Simulation summary

At the HSE06 level, a (110)-oriented surface of Pd4ZrCa3 in No. 123 (film 12.0 angstroms in thickness) (remark: doubtful: it includes the strain energy of another functional's geometry) shows a surface energy σ of 0.83 J/m^2.